When K4Sr(CN2)3 (space group Im-3m) is calculated with r²SCAN, the η of the EFG at C is 0.00, the main component Vzz of the EFG tensor at N is 1.73 ×10²¹ V/m², the η of the EFG at N is 0.00, the modulus of the nitrogen nuclear quadrupole coupling e²Qq/h is 0.853 MHz and the highest-frequency N NQR line is 0.640 MHz. We ran r²SCAN on KPH₄ (space group #63) and found that its mh* along c is 0.48 m_e, its mh* (∥ a) is 1.6 m_e and its effective mass of holes in the b direction is 3.0 m_e. We ran r2SCAN shifted to the HSE06 gap on Rb₄SiO₄ (space group #2) and found that its photon energy at which the direct absorption coefficient reaches 1 μm⁻¹ is 5.21 eV, its calculated blueshift of the absorption onset from the bandgap is 1.03 eV, its photon energy at which the direct absorption coefficient reaches 10 μm⁻¹ is 5.63 eV, its absorption coefficient at 589 nm from direct transitions is 0.00 per μm and its photovoltaic efficiency limit of a 0.5 μm film from direct optical transitions is 0.0 %. When Sr2ZnAs2 (space group Cmc21) is calculated with r2SCAN+rVV10, the mh* (∥ a) is 0.19 m_e, the effective mass of holes in the b direction is 0.87 m_e and the mh* along c is 1.2 m_e. We ran r2SCAN+rVV10 on BaAg₂ScSe₄ (space group #23) and found that its Re(ε) at 633 nm is 4.1 and its imaginary permittivity ε″ at 633 nm is 2.1. When Ni5Rh2Zn (space group Fmmm) is calculated with r²SCAN, the CIE L* is 86, the redness (a*) is 1, the CIELAB b* is 2 and the C*ab is 3. We ran r²SCAN on collinsite (Ca₂Mg(PO₄)₂·2H₂O) and found that its energy separation between the two highest valence bands is 0.16 eV. When La3HfP5 (space group P63/mcm) is calculated with r²SCAN, the mean atoms-in-molecules (AIM) basin volume for La is 20.7 Å³, the mean atoms-in-molecules (AIM) basin volume for Hf is 12.9 Å³ and the mean atoms-in-molecules (AIM) basin volume for P is 25.2 Å³. We ran r2SCAN+rVV10 on Na₂PaBr₆ (space group #136) and found that its E(VB) − E(VB−1) in the spin channel of the valence-band maximum is 0.00 eV and its magnitude of the VBM offset between spin channels is 2.02 eV. When PtAu2Zn6 (space group Fmmm) is calculated with r²SCAN, the ε2 at 0.5 eV excluding the intraband (Drude) term is 104, the ε2 at 0.75 eV excluding the intraband (Drude) term is 58, the ε2 at 1 eV excluding the intraband (Drude) term is 29, the ε2 at 1.25 eV excluding the intraband (Drude) term is 24, the ε2 at 1.5 eV excluding the intraband (Drude) term is 22 and the ε2 at 2 eV excluding the intraband (Drude) term is 14. We ran r2SCAN+rVV10 on K₃LuCl₆ (space group #148) and found that its hole effective mass in the ab plane is 7.8 m_e and its mh* along c is 3.0 m_e. We ran r²SCAN on NaTl₄Np₃O₁₂ (space group #229) and found that its magnetic moment is 0.00 Bohr magnetons per atom. When Hf₃TcRu₂ (space group #123) is calculated with r²SCAN, the R(450 nm) is 49 %, the R(550 nm) is 49 %, the R(633 nm) is 52 % and the R(650 nm) is 52 %. When Y4AsPTe2 (space group P2/m) is calculated with r2SCAN+rVV10, the ΔEf is -1.80 eV per atom. We ran r2SCAN+rVV10 on TlAlS₂ (space group #15) and found that its dNN(Al–S) is 2.25 Å and its dNN(Tl–S) is 3.26 Å. When Fe₂VTe₄ (space group #12) is calculated with r²SCAN, the calculated energy gap is 0.00 eV. We ran r²SCAN on CaAu₂Zn₂Ga₂ (space group #166) and found that its shear modulus of elasticity is 18.6 GPa, its modulus of elasticity is 51.6 GPa, its Poisson's ratio σ is 0.38, its volumetric mass density is 8.69 g/cm3, its K is 67.0 GPa and its AU is 3.5. When C₂H₅CdN₃O₅S (space group #2) is calculated with r2SCAN+rVV10 shifted to the HSE06 gap, the long-wavelength refractive index is 1.60, the optical permittivity ε_opt is 2.57, the optical constant n at 589 nm is 1.62, the long-wavelength refractive-index anisotropy is 0.149, the birefringence Δn at 589 nm is 0.157 and the Abbe value is 58. We ran r²SCAN on Li₃Sc₂PuSe₆ (space group #12) and found that its E_above_hull is 10 meV per atom, its atomization energy per atom is 4.40 eV per atom, its volumetric mass density is 5.23 g/cm3 and its formation energy with SOC is -1.789 eV per atom. When Li₂PaNpS₄ (space group #10) is calculated with r²SCAN, the V/N is 21.0 Å³/atom. When CaBe2Ge2-type NdNi₂As₂ is calculated with r²SCAN, the DOS-weighted average of E − EF over occupied As 4p states is -4.33 eV. When Bi2ZrO5 (space group Pnma) is calculated with r2SCAN + spin-orbit coupling, the r2SCAN band gap with spin-orbit coupling is 1.52 eV. When C₁₆H₁₆O₅ (space group #5) is calculated with r2SCAN+rVV10, the average Bader charge of C is 0.27 e, the average Bader charge of H is 0.09 e and the average Bader charge of O is -1.17 e. When YScWO₆ (space group #163) is calculated with r²SCAN, the main component Vzz of the EFG tensor at Y is -0.23 ×10²¹ V/m², the η of the EFG at Y is 0.00, the main component Vzz of the EFG tensor at Sc is 1.76 ×10²¹ V/m², the η of the EFG at Sc is 0.00, the modulus of the scandium nuclear quadrupole coupling e²Qq/h is 9.36 MHz and the highest-frequency Sc NQR line is 2.01 MHz. When Y₃RuIr₂In₂Sn (space group #38) is calculated with r²SCAN, the absorption cross section per unit volume of a small sphere in water from 400 to 700 nm is 16 μm²/μm³ and the absorption cross section per unit volume of a small sphere in water from 700 to 1350 nm is 6.0 μm²/μm³. We ran r²SCAN on WNi₄ (space group #87) and found that its N(EF) is 0.87 per eV per atom. We ran r2SCAN+rVV10 on C₁₈H₁₂N₄O₄ (space group #2) and found that its ΔEf is -0.17 eV per atom. When SrMg₂Pt₄Ge₄ (space group #121) is calculated with r²SCAN, the ρλ figure of merit along the worst transport axis is 27.9 ×10⁻¹⁶ Ω m². We ran r²SCAN on LiCa₂Si₃ (space group #58) and found that its average Bader charge of Li is 0.85 e, its average Bader charge of Ca is 1.37 e and its average Bader charge of Si is -1.20 e. We ran r²SCAN on Ta₂Pd₃ (space group #139) and found that its V/N is 15.9 Å³/atom. We ran r²SCAN on LaRhGa₂Si (space group #44) and found that its ε2 at 3 eV excluding the intraband (Drude) term is 12 and its ε2 at 5 eV excluding the intraband (Drude) term is 11. We ran r2SCAN+rVV10 on Li₂CeAcTe₄ (space group #10) and found that its V/N is 32.2 Å³/atom.